clean Rh(111), ordered monolayer of the amine C4H11N (R-NH2 → RNH2*, R = butyl), 5.36 molecules per nm², 1 per cell by rev-vdW-DF2 -> N_gauche in the tails 0 per cell, average number of bonds anchoring the adsorbate to the surface 1 per molecule, distance from the adsorbed molecule's N to the surface Rh it is bonded to 2.16 Å
bare TiO2(110) in the rutile structure, ordered monolayer of the carboxylic acid C5H10O2 (R-COOH → RCOO* + H*, R = butyl, H* on a surface anion), 2.61 molecules per nm², 1 per cell by rev-vdW-DF2 (remark: sensitive to the slab's thickness) -> N_gauche in the tails 0 per cell, average number of bonds anchoring the adsorbate to the surface 2 per molecule, mean bond length between adsorbate O and surface Ti 2.08 Å
pristine (110) face of NiAl, ordered monolayer of the thiol C10H5F17S (R-SH → RS* + ½ H2, R = 1H,1H,2H,2H-perfluorodecyl), 3.46 molecules per nm², 2 per cell by rev-vdW-DF2 -> N_gauche in the tails 0 per cell, average number of bonds anchoring the adsorbate to the surface 3 per molecule, mean bond length between adsorbate S and surface Ni 2.25 Å, mean bond length between adsorbate S and surface Al 2.46 Å
clean Ag(111), ordered monolayer of the carboxylic acid C13H23F3O2 (R-COOH → RCOO* + ½ H2, R = 12,12,12-trifluorododecyl), 3.97 molecules per nm², 2 per cell by rev-vdW-DF2 -> N_gauche in the tails 0 per cell, average number of bonds anchoring the adsorbate to the surface 3 per molecule, mean bond length between adsorbate O and surface Ag 2.39 Å
bare hexagonal La2O3(0001), ordered monolayer of the sulfonic acid C18H38O3S (R-SO3H → RSO3* + H*, R = octadecyl, H* on a surface anion), 3.74 molecules per nm², 2 per cell by rev-vdW-DF2 (remark: includes a rearrangement of the surface) -> N_gauche in the tails 0 per cell, average number of bonds anchoring the adsorbate to the surface 4 per molecule, mean bond length between adsorbate O and surface La 2.80 Å
bare Al(111), ordered monolayer of the phosphonic acid C11H25O4P (R-PO(OH)2 → RPO3H* + ½ H2, R = 11-hydroxyundecyl), 4.84 molecules per nm², 1 per cell by rev-vdW-DF2 -> N_gauche in the tails 0 per cell, average number of bonds anchoring the adsorbate to the surface 2 per molecule, mean bond length between adsorbate O and surface Al 1.96 Å
pristine (10-10) face of AlN, ordered monolayer of the amine C10H6F17N (R-NH2 → RNH2*, R = 1H,1H,2H,2H-perfluorodecyl), 2.16 molecules per nm², 1 per cell by rev-vdW-DF2 (remark: protons moved, so the layer isn't quite the equation's product) -> N_gauche in the tails 1 per cell, average number of bonds anchoring the adsorbate to the surface 2 per molecule, distance from the adsorbed molecule's N to the surface Al it is bonded to 1.86 Å, distance from the adsorbed molecule's F to the surface Al it is bonded to 2.06 Å